mercuric oxide (P6₃mc, hexagonal), constrained to the CdO lattice by hybrid DFT (HSE06) => density of states within about 0.2 eV of the Fermi energy 0.044 states/eV per atom
V2SSe2Te (P3m1) by TM => density of states within about 0.2 eV of the Fermi energy 0.654 states/eV per atom, spin polarization around the Fermi energy 65.97 %, largest single-site spin moment (m_max) 1.228 Bohr magnetons
NbMo₅ (P4/mmm, tetragonal) by DFT (r2SCAN) => density of states within about 0.2 eV of the Fermi energy 0.542 states/eV per atom, ħω_p (directional average) 7.619 eV, ab-plane unscreened plasma frequency 7.708 eV, ħω_p,c 7.436 eV, orientationally averaged ρλ figure of merit 7.429 10⁻¹⁶ Ω m², bulk resistivity × MFP, basal plane 7.401 10⁻¹⁶ Ω m²
Hf2RuCu (Fm-3m), +1.6% uniaxial strain along [110] by hybrid DFT (HSE06) => density of states within about 0.2 eV of the Fermi energy 0.501 states/eV per atom, average electron speed at the Fermi level 4.103 10⁵ m/s, energy difference ΔE with respect to the unstrained lattice 2.302 meV atom⁻¹, σ_uniaxial (tensile > 0) 2.628 GPa
SnGe2 (P-3m1), -0.5% biaxial strain in the (0001) plane by DFT (r2SCAN) => density of states within about 0.2 eV of the Fermi energy 0.032 states/eV per atom, energy difference ΔE with respect to the unstrained lattice 0.578 meV atom⁻¹, average in-plane normal stress (+ tensile, − compressive) -0.701 GPa
InAlPSb (R3m), on the lattice of GaAlPSb by PBEsol+D3+SOC => density of states within about 0.2 eV of the Fermi energy 0.114 states/eV per atom
Mg₂Sc₆C (Fm-3m, cubic), constrained to the Mg₂Sc₆O lattice by DFT-PBEsol => density of states within about 0.2 eV of the Fermi energy 1.321 states/eV per atom
Y4PNS2 (P2/m) by DFT (r2SCAN) => density of states within about 0.2 eV of the Fermi energy 0.283 states/eV per atom
La₃Al₂ (Immm, orthorhombic) by rev-vdW-DF2 => density of states within about 0.2 eV of the Fermi energy 0.865 states/eV per atom
Mo2CoB2 (Immm), +0.5% biaxial strain in the (001) plane by DFT-PBEsol => density of states within about 0.2 eV of the Fermi energy 0.528 states/eV per atom, energy difference ΔE with respect to the unstrained lattice 1.026 meV atom⁻¹, average in-plane normal stress (+ tensile, − compressive) 3.281 GPa
Cu2ZnPbS2Se2 (Fmm2), on the lattice of Cu2ZnGeS2Se2 by DFT (r2SCAN) => density of states within about 0.2 eV of the Fermi energy 0.179 states/eV per atom
HfPdCuSi₂ (I-4m2, tetragonal) by hybrid DFT (HSE06) => density of states within about 0.2 eV of the Fermi energy 0.200 states/eV per atom, G_VRH 73.74 GPa, VRH Young's modulus 192.9 GPa, elastic stiffness c11 223.2 GPa, elastic stiffness c12 135.0 GPa, elastic stiffness c13 131.2 GPa